Computed values

Within DFT-r2SCAN, Sc2CuAl3 (Cm) is found to have a mass density of 3.683 g/cm3, an average nearest-neighbor distance of 2.632 Å, a lattice constant a of 9.870 Å, a b lattice parameter of 4.367 Å, a unit-cell edge length c of 6.417 Å and an angle β between the conventional lattice vectors a and c of 130.2 degrees.